[a collision-limit estimate on PBE0-D3(BJ)] gas-phase reaction TaF5(NHMe2) → TaF5 + HNMe2 (remark: not checked against measurements): log10 of an upper bound on the high-pressure rate constant in s⁻¹ at 200 °C = 3.4, log10 of an upper bound on the high-pressure rate constant in s⁻¹ at 300 °C = 6.0, log10 of an upper bound on the high-pressure rate constant in s⁻¹ at 400 °C = 7.8
[a collision-limit estimate on CCSD(T)//PBE0-D3(BJ)] the gas-phase reaction Ti(OMe)3(OiPr) → Ti(OMe)3 + OiPr (remark: not checked against measurements): log10 of an upper bound on the high-pressure rate constant in s⁻¹ at 200 °C = -24.3, log10 of an upper bound on the high-pressure rate constant in s⁻¹ at 300 °C = -16.3, log10 of an upper bound on the high-pressure rate constant in s⁻¹ at 400 °C = -10.7
[a collision-limit estimate on ωB97M(2)//PBE0-D3(BJ)] gas-phase reaction SiH3(CH2Ph) → SiH3 + CH2Ph (remark: not checked against measurements): log10 of an upper bound on the high-pressure rate constant in s⁻¹ at 200 °C = -17.0, log10 of an upper bound on the high-pressure rate constant in s⁻¹ at 300 °C = -10.8, log10 of an upper bound on the high-pressure rate constant in s⁻¹ at 400 °C = -6.4
[a collision-limit estimate on r²SCAN-D4//PBE0-D3(BJ)] gas-phase reaction SnMe3Cl → SnMe2Cl + Me (remark: not checked against measurements): log10 of an upper bound on the high-pressure rate constant in s⁻¹ at 200 °C = -10.2, log10 of an upper bound on the high-pressure rate constant in s⁻¹ at 300 °C = -5.1, log10 of an upper bound on the high-pressure rate constant in s⁻¹ at 400 °C = -1.6